Relaxed structures from a DFT study of these cases:
- a C dangling bond (backed by three Si) with added OH near the interface of Al2O3 on 4H-SiC(0001)
- a C dangling bond (backed by three Si) near the interface of Al2O3 on 4H-SiC(0001)

They can include metastable forms and reference structures, such as a clean host or a free molecule. Learned potentials proposed many of the starting structures, and made any amorphous part.

A periodic cell (Al50C75H4O82Si75), relaxed in HSE06:
286
Lattice="11.0974 0 0 -0.4268 11.0892 0 0.2194 0.2714 24.2736" pbc="T T T"
C 8.188 0.816 0.115
C 0.065 0.074 0.242
C 10.341 3.141 0.178
C 7.332 3.78 0.157
C 4.306 4.487 0.185
C 6.489 6.697 0.215
C 0.483 8.304 0.217
C 5.606 9.676 0.247
C 5.195 1.565 0.341
C 1.337 5.302 0.35
C 8.67 8.925 0.27
C 2.615 10.56 0.349
C 2.237 2.396 0.377
C 9.523 5.991 0.388
C 3.483 7.608 0.358
Si 6.504 0.305 0.831
Si 0.47 1.875 0.794
Si 8.63 2.558 0.756
Si 5.634 3.317 0.846
Si 4.761 6.237 0.791
Si 6.898 8.439 0.823
Si 7.759 5.484 0.866
Si 1.734 7.08 0.857
Si 0.911 9.961 0.943
Si 9.005 10.703 0.852
Si 3.514 1.145 1.026
Si 2.657 4.114 1.01
Si 9.947 7.74 0.967
Si 3.948 9.288 0.982
Si 10.762 4.765 1.069
C 6.492 0.34 2.746
C 0.508 1.819 2.724
C 8.623 2.557 2.701
C 4.758 6.264 2.721
C 6.922 8.464 2.735
C 9.039 10.69 2.749
C 5.633 3.312 2.752
C 7.766 5.505 2.762
C 1.781 7.014 2.771
C 9.91 7.728 2.828
C 3.916 9.265 2.84
C 0.939 9.966 2.811
C 3.499 1.109 2.861
C 2.645 4.062 2.855
C 10.761 4.767 2.893
Si 1.776 0.601 3.424
Si 9.891 1.332 3.37
Si 6.921 2.069 3.365
Si 3.942 2.836 3.447
Si 0.94 3.527 3.448
Si 9.027 4.265 3.413
Si 6.049 5.036 3.384
Si 3.067 5.797 3.421
Si 8.186 7.233 3.4
Si 5.204 7.988 3.381
Si 2.214 8.731 3.435
Si 10.318 9.468 3.417
Si 7.333 10.194 3.384
Si 4.37 10.963 3.448
Si 0.094 6.51 3.456
C 1.78 0.591 5.31
C 9.893 1.331 5.278
C 6.907 2.067 5.273
C 3.929 2.817 5.326
C 0.937 3.53 5.327
C 9.03 4.276 5.303
C 6.046 5.032 5.284
C 3.065 5.776 5.312
C 0.084 6.503 5.332
C 8.183 7.238 5.293
C 5.198 7.98 5.285
C 2.209 8.719 5.321
C 10.318 9.466 5.303
C 7.331 10.194 5.281
C 4.35 10.948 5.325
Si 6.486 0.342 5.918
Si 3.49 1.086 5.933
Si 0.499 1.811 5.935
Si 8.605 2.554 5.916
Si 5.64 3.306 5.92
Si 2.642 4.044 5.938
Si 10.745 4.769 5.931
Si 7.754 5.516 5.918
Si 4.773 6.261 5.927
Si 9.889 7.737 5.923
Si 6.902 8.471 5.916
Si 3.922 9.214 5.933
Si 0.928 9.951 5.932
Si 9.034 10.695 5.912
Si 1.787 6.996 5.952
C 6.472 0.333 7.8
C 3.484 1.077 7.813
C 0.501 1.805 7.816
C 8.596 2.55 7.806
C 5.635 3.303 7.807
C 2.637 4.035 7.823
C 10.741 4.765 7.815
C 7.758 5.516 7.8
C 4.769 6.255 7.815
C 1.782 6.981 7.833
C 9.886 7.735 7.799
C 6.894 8.469 7.802
C 3.914 9.21 7.825
C 0.929 9.937 7.814
C 9.031 10.692 7.799
Si 8.166 0.822 8.433
Si 5.198 1.572 8.421
Si 2.211 2.308 8.444
Si 10.306 3.031 8.425
Si 4.349 4.528 8.44
Si 9.462 6.013 8.437
Si 6.481 6.741 8.447
Si 0.493 8.21 8.446
Si 8.599 8.962 8.43
Si 10.745 11.162 8.436
Si 7.336 3.806 8.451
Si 1.349 5.254 8.459
Si 3.488 7.484 8.46
Si 5.623 9.699 8.457
Si 2.629 10.444 8.454
C 8.143 0.81 10.328
C 5.191 1.579 10.293
C 10.29 3.008 10.298
C 4.346 4.517 10.337
C 9.473 6.02 10.309
C 6.481 6.733 10.326
C 0.493 8.19 10.334
C 8.59 8.962 10.305
C 10.746 11.141 10.321
C 2.213 2.308 10.351
C 7.34 3.818 10.368
C 1.341 5.231 10.365
C 3.475 7.479 10.357
C 5.614 9.695 10.36
C 2.621 10.449 10.358
Si 3.499 1.089 10.947
Si 0.49 1.789 10.896
Si 8.581 2.526 10.887
Si 5.638 3.291 10.918
Si 2.641 4.03 10.94
Si 10.699 4.74 10.937
Si 4.781 6.252 10.943
Si 9.868 7.742 10.944
Si 9.016 10.675 10.897
Si 6.429 0.336 10.971
Si 7.794 5.567 11.017
Si 1.764 6.953 10.954
Si 6.892 8.449 10.986
Si 3.907 9.207 10.957
Si 0.919 9.899 10.96
H 0.509 1.752 12.372
H 4.762 6.221 12.432
O 10.562 4.613 12.515
O 9.075 10.724 12.535
O 6.223 0.447 12.616
O 3.636 1.178 12.626
O 8.471 2.443 12.555
O 5.625 3.193 12.595
O 2.793 4.02 12.623
O 7.974 5.727 12.641
O 1.806 6.904 12.608
O 9.738 7.896 12.598
O 6.924 8.311 12.583
O 3.841 9.332 12.594
O 0.878 9.676 12.603
Al 4.049 2.892 13.533
Al 8.098 7.399 13.529
Al 4.273 10.877 13.474
Al 9.367 3.992 13.643
Al 6.9 2.278 13.705
Al 1.932 8.431 13.691
Al 10.125 9.405 13.672
Al 9.556 0.987 13.779
Al 2.529 5.329 13.968
O 10.33 2.542 14.182
O 10.439 11.052 14.444
O 7.945 0.982 14.611
O 5.088 1.867 14.627
O 7.722 3.707 14.565
O 8.681 8.868 14.622
O 2.668 10.047 14.59
O 3.91 4.313 14.744
O 2.813 6.99 14.721
O 0.41 8.715 14.766
Al 1.043 10.931 14.914
O 1.988 1.54 14.976
O 1.245 4.441 14.98
O 9.756 5.154 14.998
Al 0.695 2.689 15.131
O 5.111 10.442 15.138
O 7.626 6.768 15.205
Al 7.986 5.088 15.656
Al 6.648 11.156 15.792
Al 0.096 5.39 15.972
Al 3.76 9.546 16.024
Al 4.666 1.294 16.249
Al 8.099 8.336 16.2
Al 4.379 4.291 16.44
Al 2.779 7.084 16.478
O 0.905 6.804 16.595
Al 0.308 8.517 16.586
O 10.948 2.286 16.717
O 0.509 10.532 16.664
O 6.146 4.296 16.787
O 4.464 7.968 16.767
O 2.219 8.784 16.798
O 6.336 1.331 16.901
O 7.37 9.988 16.886
O 3.423 11.011 17.038
O 3.943 2.67 17.154
O 3.201 5.456 17.245
O 9.635 8.248 17.22
O 8.893 5.023 17.263
Al 0.206 0.811 17.611
O 0.314 4.625 17.624
O 7.215 7.425 17.631
Al 6.795 2.892 17.703
Al 10.01 3.502 17.79
Al 1.898 10.263 17.883
O 8.476 2.603 18.125
Al 5.573 7.77 18.126
Al 8.6 6.476 18.235
Al 1.835 5.108 18.401
O 1.815 0.878 18.47
Al 3.163 2.017 18.611
O 9.576 11.223 18.587
O 0.502 8.99 18.701
Al 7.147 10.264 18.683
O 5.554 9.435 18.864
Al 9.853 8.883 19.088
O 2.282 3.483 19.215
O 2.829 9.568 19.233
O 10.558 2.654 19.341
O 6.035 3.368 19.348
O 5.168 6.483 19.433
O 4.491 1.079 19.516
Al 9.105 1.451 19.456
O 7.821 5.524 19.546
O 9.755 7.026 19.501
O 7.324 0.753 19.56
O 1.731 6.415 19.598
O 8.148 9.181 19.614
Al 4.286 10.382 19.638
Al 6.22 5.057 19.872
Al 1.643 8.361 19.951
Al 0.901 2.989 20.248
Al 5.858 1.958 20.453
Al 8.993 6.035 20.785
Al 4.314 6.892 20.98
O 10.104 9.623 20.975
O 2.892 7.854 21.149
O 9.597 1.057 21.231
O 1.445 1.51 21.153
O 0.615 4.433 21.19
Al 8.418 9.088 21.449
O 1.313 9.694 21.415
O 4.404 10.185 21.397
Al 10.786 11.305 21.399
O 3.518 5.385 21.523
Al 1.69 5.964 21.451
O 4.422 2.532 21.599
O 9.099 4.437 21.667
O 6.359 5.06 21.729
O 8.136 7.293 21.654
O 7.132 2.212 21.79
O 0.366 7.295 21.779
O 5.601 7.776 21.815
O 7.145 10.244 21.993
Al 2.987 1.501 22.146
Al 2.895 9.457 22.149
Al 8.209 0.826 22.38
Al 7.586 3.847 22.443
H 10.866 6.821 22.494
Al 4.004 4.071 22.629
Al 6.76 6.703 22.565
Al 0.006 9.004 22.593
Al 5.576 9.477 22.586
Al 10.716 4.458 22.727
O 9.265 9.04 23.138
O -0.11 11.029 23.111
O 2.791 11.081 23.13
O 2.679 2.864 23.21
O 1.407 5.309 23.206
O 9.992 6.061 23.249
O 3.781 8.503 23.321
H 5.377 1.806 23.522
